First-principles data

NbWIr6 (P-6m2) by HISS → electronic DOS in a window of about ±0.4 eV centered on the Fermi energy 0.329 states/eV per atom
Ti2Nb4N3 (Cm), Hf substitutional on Nb (site 3 of 3), sublattice concentration 1/12 by r2SCAN+SOC → electronic DOS in a window of about ±0.4 eV centered on the Fermi energy 0.408 states/eV per atom